Calculated properties

crystal, case, functional, remark, shortest C-H bond distance [Å], max. C-H bond distance [Å], r(C-C) [Å], bond length between adsorbate C and surface Si [Å], vertical position with respect to the top non-H surface atom prior to adsorption [Å]
"dried a-SiO2 with strained, exposed Si atoms and 1.4 free OH groups per nm²", "C atom (in C2H5; bonded to 2 H and C, and to Si of the surface) of reacted GaEt3 (split into C4H10Ga (on O) and C2H5 (on Si)), adsorbed at an areal density of 0.69/nm²", r2SCAN+rVV10, "one small patch, and a learned potential made the glass; the surface is metastable, as it has a lower form; other products may be lower", 1.09, 1.10, 1.53, 1.85, 0.2